At the r²SCAN level, Sc3Sn in P63/mmc shows an optical absorption per unit volume of a small spherical particle in water between 400 and 700 nm of 18 μm²/μm³ and an optical absorption per unit volume of a small spherical particle in water between 700 and 1350 nm of 6.5 μm²/μm³.

According to r²SCAN, NiIn2 in Fddd has an optical absorption per unit volume of a small spherical particle in water between 400 and 700 nm of 10 μm²/μm³ and an optical absorption per unit volume of a small spherical particle in water between 700 and 1350 nm of 5.7 μm²/μm³.

At the r²SCAN level, PdCu2Au2Zn2 in C2/m shows an optical absorption per unit volume of a small spherical particle in water between 400 and 700 nm of 27 μm²/μm³ and an optical absorption per unit volume of a small spherical particle in water between 700 and 1350 nm of 2.5 μm²/μm³.

According to r²SCAN, Hf2In in I4/mmm has an optical absorption per unit volume of a small spherical particle in water between 400 and 700 nm of 12 μm²/μm³ and an optical absorption per unit volume of a small spherical particle in water between 700 and 1350 nm of 4.8 μm²/μm³.

According to r²SCAN, SmAu3Al7 in R-3c has an optical absorption per unit volume of a small spherical particle in water between 400 and 700 nm of 10 μm²/μm³ and an optical absorption per unit volume of a small spherical particle in water between 700 and 1350 nm of 3.4 μm²/μm³.

According to r²SCAN, HfZr6Zn2 in P-1 has an optical absorption per unit volume of a small spherical particle in water between 400 and 700 nm of 14 μm²/μm³ and an optical absorption per unit volume of a small spherical particle in water between 700 and 1350 nm of 4.1 μm²/μm³.

At the r²SCAN level, Y2AuGa in P4/mmm shows an optical absorption per unit volume of a small spherical particle in water between 400 and 700 nm of 19 μm²/μm³ and an optical absorption per unit volume of a small spherical particle in water between 700 and 1350 nm of 5.0 μm²/μm³.

According to r2SCAN+rVV10, WMo2Te2S4 in P3m1 has an optical absorption per unit volume of a small spherical particle in water between 400 and 700 nm of 5.7 μm²/μm³ and an optical absorption per unit volume of a small spherical particle in water between 700 and 1350 nm of 1.3 μm²/μm³.

At the r²SCAN level, Zn8GaAl6 in P-3 shows an optical absorption per unit volume of a small spherical particle in water between 400 and 700 nm of 3.8 μm²/μm³ and an optical absorption per unit volume of a small spherical particle in water between 700 and 1350 nm of 1.0 μm²/μm³.

At the r²SCAN level, YNi4Pt in F-43m shows an optical absorption per unit volume of a small spherical particle in water between 400 and 700 nm of 17 μm²/μm³ and an optical absorption per unit volume of a small spherical particle in water between 700 and 1350 nm of 3.6 μm²/μm³.

According to r²SCAN, YRhPtIn in F-43m has an optical absorption per unit volume of a small spherical particle in water between 400 and 700 nm of 22 μm²/μm³ and an optical absorption per unit volume of a small spherical particle in water between 700 and 1350 nm of 6.9 μm²/μm³.

According to r2SCAN+rVV10, In2Bi in Cmcm has an optical absorption per unit volume of a small spherical particle in water between 400 and 700 nm of 7.4 μm²/μm³ and an optical absorption per unit volume of a small spherical particle in water between 700 and 1350 nm of 2.2 μm²/μm³.

At the r²SCAN level, La2ScPd4Ga3 in P-4m2 shows an optical absorption per unit volume of a small spherical particle in water between 400 and 700 nm of 24 μm²/μm³ and an optical absorption per unit volume of a small spherical particle in water between 700 and 1350 nm of 5.9 μm²/μm³.

At the r²SCAN level, Sc4Pt2Ga5 in P2/m shows an optical absorption per unit volume of a small spherical particle in water between 400 and 700 nm of 18 μm²/μm³ and an optical absorption per unit volume of a small spherical particle in water between 700 and 1350 nm of 4.2 μm²/μm³.

At the r²SCAN level, Ta4GeP in P4/mcc shows an optical absorption per unit volume of a small spherical particle in water between 400 and 700 nm of 11 μm²/μm³ and an optical absorption per unit volume of a small spherical particle in water between 700 and 1350 nm of 5.0 μm²/μm³.

According to r²SCAN, Mg2Pt3Ge in P63/mmc has an optical absorption per unit volume of a small spherical particle in water between 400 and 700 nm of 19 μm²/μm³ and an optical absorption per unit volume of a small spherical particle in water between 700 and 1350 nm of 4.5 μm²/μm³.

According to r²SCAN, BaScPd2 in P4/mmm has an optical absorption per unit volume of a small spherical particle in water between 400 and 700 nm of 25 μm²/μm³ and an optical absorption per unit volume of a small spherical particle in water between 700 and 1350 nm of 6.4 μm²/μm³.

According to r²SCAN, LaCu3Zn2 in Cmcm has an optical absorption per unit volume of a small spherical particle in water between 400 and 700 nm of 21 μm²/μm³ and an optical absorption per unit volume of a small spherical particle in water between 700 and 1350 nm of 4.5 μm²/μm³.

According to r²SCAN, La2RhPd3Si4 in P-4m2 has an optical absorption per unit volume of a small spherical particle in water between 400 and 700 nm of 21 μm²/μm³ and an optical absorption per unit volume of a small spherical particle in water between 700 and 1350 nm of 7.2 μm²/μm³.

At the r²SCAN level, Ca2RhPt3Si4 in P-4m2 shows an optical absorption per unit volume of a small spherical particle in water between 400 and 700 nm of 25 μm²/μm³ and an optical absorption per unit volume of a small spherical particle in water between 700 and 1350 nm of 5.2 μm²/μm³.

At the r²SCAN level, MnRuRhZn in F-43m shows an optical absorption per unit volume of a small spherical particle in water between 400 and 700 nm of 11 μm²/μm³ and an optical absorption per unit volume of a small spherical particle in water between 700 and 1350 nm of 3.4 μm²/μm³.

According to r²SCAN, Li4RhPdTl2 in P-4m2 has an optical absorption per unit volume of a small spherical particle in water between 400 and 700 nm of 32 μm²/μm³ and an optical absorption per unit volume of a small spherical particle in water between 700 and 1350 nm of 3.9 μm²/μm³.

At the r²SCAN level, Ca4Y3ScSe8 in R-3m shows an optical absorption per unit volume of a small spherical particle in water between 400 and 700 nm of 11 μm²/μm³ and an optical absorption per unit volume of a small spherical particle in water between 700 and 1350 nm of 30 μm²/μm³.

At the r²SCAN level, AgNiSe2 in P63/mmc shows an optical absorption per unit volume of a small spherical particle in water between 400 and 700 nm of 16 μm²/μm³ and an optical absorption per unit volume of a small spherical particle in water between 700 and 1350 nm of 8.9 μm²/μm³.

According to r²SCAN, In12Sn6Bi in R-3m has an optical absorption per unit volume of a small spherical particle in water between 400 and 700 nm of 7.0 μm²/μm³ and an optical absorption per unit volume of a small spherical particle in water between 700 and 1350 nm of 1.8 μm²/μm³.

At the r²SCAN level, Y6CP2Te3 in C2/m shows an optical absorption per unit volume of a small spherical particle in water between 400 and 700 nm of 9.6 μm²/μm³ and an optical absorption per unit volume of a small spherical particle in water between 700 and 1350 nm of 9.7 μm²/μm³.

According to r²SCAN, CaPdAgGe2 in I-4m2 has an optical absorption per unit volume of a small spherical particle in water between 400 and 700 nm of 23 μm²/μm³ and an optical absorption per unit volume of a small spherical particle in water between 700 and 1350 nm of 8.6 μm²/μm³.

At the r²SCAN level, TiIrGa2 in Cmcm shows an optical absorption per unit volume of a small spherical particle in water between 400 and 700 nm of 13 μm²/μm³ and an optical absorption per unit volume of a small spherical particle in water between 700 and 1350 nm of 4.5 μm²/μm³.

According to r²SCAN, Mn2NbAl in P4/mmm has an optical absorption per unit volume of a small spherical particle in water between 400 and 700 nm of 12 μm²/μm³ and an optical absorption per unit volume of a small spherical particle in water between 700 and 1350 nm of 5.6 μm²/μm³.

According to r²SCAN, LaRh2Ga9 in P6/mmm has an optical absorption per unit volume of a small spherical particle in water between 400 and 700 nm of 10 μm²/μm³ and an optical absorption per unit volume of a small spherical particle in water between 700 and 1350 nm of 2.4 μm²/μm³.

According to r²SCAN, Zr5Sb3S in P63/mcm has an optical absorption per unit volume of a small spherical particle in water between 400 and 700 nm of 18 μm²/μm³ and an optical absorption per unit volume of a small spherical particle in water between 700 and 1350 nm of 4.4 μm²/μm³.

According to r²SCAN, La2RhPt3Ga4 in P-4m2 has an optical absorption per unit volume of a small spherical particle in water between 400 and 700 nm of 21 μm²/μm³ and an optical absorption per unit volume of a small spherical particle in water between 700 and 1350 nm of 5.5 μm²/μm³.